Simulation summary

Within phonons at Γ and the response to a field (r2SCAN+rVV10), hexagonal potassium antimonide (K3Sb) in No. 194 is found to have a static permittivity, as AMSET was given it of 10.8 and a polar phonon's effective energy of 13 meV.

chalcopyrite zinc silicon arsenide in No. 122 was studied in HSE06+D3, where its net magnetic moment equals 0.00 μB/atom.

Within DFT (r2SCAN), trigonal InGeSe3 in No. 162 is found to have a calculated band gap of 1.14 eV.

Within r2SCAN+rVV10, tetragonal Cu2GaBS4 in No. 82 is found to have a bulk modulus of 105 GPa.

tetragonal Rh4Zn3Sb in No. 139 was studied in DFT (r2SCAN), where its net magnetic moment equals 0.00 μB/atom.

The (112) surface plane of tetragonal Pd4Cu3Al2 in No. 139 was studied in DFT (r2SCAN), where its surface energy equals 1.58 J/m2.

monoclinic KTa2Te4 in No. 12 was studied in r2SCAN+rVV10, where its formation energy equals -0.61 eV/atom.

Within DFT (r2SCAN), cubic Y3MgN in No. 221 is found to have a shear modulus of 53 GPa and a Young's modulus of 129 GPa.